Calculated properties

Formula, Space group, Method, Remark, Top optical phonon [cm-1]
LaCO3F, "P-62m, no. 189", GGA-PBEsol, without LO-TO splitting, 1449